Calculated properties

Calculations on Hf<sub>6</sub>NiSb<sub>2</sub> [P-62m] with r2SCAN yield a ρ (I ∥ a) at 300 K of 200 μΩ·cm and a ρ (I ∥ c) at 300 K of 18 μΩ·cm. With r2SCAN, we obtain for NiPdGe [P4/nmm] a ρ (I ∥ a) at 300 K of 11 μΩ·cm and a ρ (I ∥ c) at 300 K of 12 μΩ·cm.